gaseous CH3Cl, name: chloromethane
functional: ωB97M-V//ωB97X-D3(BJ)
Cl 3p share of the extra electron's orbital in the fragmented anion: 97 %
root-mean-square radius of the extra electron's orbital in the fragmented anion: 1.3 Å

low-density amorphous InGaZnO₄ (5.53 g/cm³), O atom (bonded to 2 In, 1 Ga and 1 Zn at 1.89 to 2.26 Å), defect-free, melt-quenched sample 8
functional: LAK on r²SCAN geometries
remark: such values missed their lab check; a learned potential made the glass; the sign means little, as η is near 1
quadrupole coupling C_Q of ¹⁷O: 2.79 MHz

silicon (100) surface in the 2×1 reconstruction with one fluorine atom bonded to each dimer atom, Cl atom (bonded to Si of the surface) of reacted ZrCl4 (split into Cl3FZr (with F from the slab, on F) and Cl (on Si)), surface coverage 0.85 nm⁻²
functional: PBEsol ΔSCF on r²SCAN+rVV10 geometries
remark: not checked against measurements; other products may be lower
core-level Cl 2p3/2 binding-energy shift (relative to Cl bonded to Zr in gaseous ZrCl4): -0.99 eV

W_6 on α-cristobalite SiO₂(101) with 4.9 Cl/nm², most stable structure located, not reacted with the substrate
functional: r²SCAN+rVV10
remark: this method missed its lab check; rests on an intact structure that is metastable against reacting with the surface
binding energy per atom against isolated adatoms (positive if bound): 4.15 eV
energy to detach one atom as an isolated adatom: 5.78 eV
energy per atom relative to the bulk metal: 3.87 eV
binding energy per atom against free atoms (positive if bound): 4.48 eV
energy to split into adsorbed clusters of 4 and 2 atoms: 7.12 eV
energy to split into adsorbed clusters of 3 and 3 atoms: 8.76 eV

bcc Mo(100) with one adsorbed H atom per cell, 159 Å² surface cell
functional: r²SCAN + Boltzmann transport
remark: this method missed its lab check; the bare face reconstructs in this cell
diffuseness 1 - p of electron scattering (share of drift momentum lost, 0 if specular): 0.677
added resistivity times thickness per surface of a thick film: 8.67 μΩ cm nm
diffuse-scattering cross-section per defect: 7.1 Å²
rise in resistivity times thickness over the clean surface's, scaled to one defect per nm²: 0.91 μΩ cm nm

a 5-atom Al cluster on W(110), lowest heaped or upright form
functional: r²SCAN+rVV10
shortest Al-Al distance within the cluster: 2.55 Å
shortest distance to a surface W atom: 2.52 Å
net Hirshfeld spin moment on the cluster: 0.0 μB
adhesion energy against the free cluster frozen in this shape (positive if bound): 13.10 eV

bare (1̄11) surface of the monoclinic polymorph of HfO₂, ordered monolayer of the carboxylic acid C19H38O2 (R-COOH → RCOO* + H*, R = octadecyl, H* on a surface anion), surface density 2.29 molecules per nm², 1 in each cell
functional: BEEF-vdW on rev-vdW-DF2 geometries
remark: not checked against measurements
reaction energy per molecule (from the uncoated surface and the gas, negative if favourable): -3.16 eV

polar orthorhombic ZrO₂ (space group 29) with a cation-site Si fraction of 6.25%, (111)-oriented film at -1% epitaxial strain, biaxial, one Zr₃₀Si₂O₆₄ special quasirandom structure, uniform switching in which polar layers become spacers and vice versa
functional: r²SCAN+rVV10
remark: not checked against measurements; the path passes a structure below both polar states
switching barrier: 10.1 meV per formula unit

loss of one H atom from adsorbed CH₃CCHC to the Ru(101̄1) surface, leaving CH₂CCHC* and H*
functional: harmonic transition-state theory on optB88-vdW//rev-vdW-DF2
remark: the same calculation in rev-vdW-DF2 missed its lab check on barriers
log10 of the forward rate constant in s⁻¹ (200 °C): 8.6
log10 of the forward rate constant in s⁻¹ (300 °C): 9.3
log10 of the forward rate constant in s⁻¹ (400 °C): 9.8
log10 of the backward rate constant in s⁻¹ (300 °C, per site at unit coverages): 7.0

Y-doped monoclinic HfO₂ (P21/c) with Y on 6.25% of cation sites and charge-compensating vacancies on 1.56% of O sites, on a (001) polar-phase template at +2% epitaxial strain, in its own energetically favored orientation, one Hf₃₀Y₂O₆₃ quasirandom configuration
functional: HSE06 on r²SCAN+rVV10 geometries
remark: not checked against measurements
computed band gap (counting any defect levels): 5.07 eV

the gas-phase reaction SbH2Ph → SbH2 + Ph
functional: PBE0-D3(BJ)
remark: not checked against measurements
bond dissociation enthalpy at 298 K: 270.3 kJ/mol
reaction entropy at 298 K and 1 bar: 150 J/(mol K)

antiphase boundary on (1 0 0) with displacement vector 1/3[0 0 1] in C11b MoSi2
functional: RPBE
remark: not checked against measurements
antiphase boundary energy: 1.978 J/m²

diamond-cubic Ge (space group Fd-3m), interstitial Ta, with the pure elements as reservoirs
functional: r²SCAN with HSE06 band edges
remark: an unsure finite-size correction; a lower state may be missing; not checked against measurements
formation energy with Fermi level in mid gap: 4.22 eV
most stable charge with Fermi level in mid gap: 1 e

a-InGaZnO (In:Ga:Zn = 3:1:2), O atom (bonded to 2 In and 1 Zn; to 2 In and 2 Zn without the defect; 2.75 Å from the defect) at interstitial H (charge +1; as a hydroxyl; nearest metals Zn at 2.3 Å, Zn at 2.4 Å, In at 2.6 Å, In at 2.6 Å and In at 2.8 Å)
functional: HSE06 on r²SCAN geometries
remark: such values missed their lab check; a learned potential made the glass
quadrupole coupling C_Q of ¹⁷O: 4.43 MHz

reaction CCHCHCHCCH₂CH₂CO* + O* → CCHCHCHCCHCH₂CO* + OH* on the Rh(111) surface
functional: r²SCAN+rVV10//rev-vdW-DF2
remark: the same calculation in rev-vdW-DF2 missed its lab check; the slab's lower magnetic state isn't used
activation barrier from the separately adsorbed reactants: 1.31 eV

SiH₄ + clean bixbyite Y₂O₃(111) system, 0.52 intact molecules per nm²
functional: RPA@PBEsol//r²SCAN+rVV10
remark: not checked against measurements
adsorption energy (negative if bound): -0.60 eV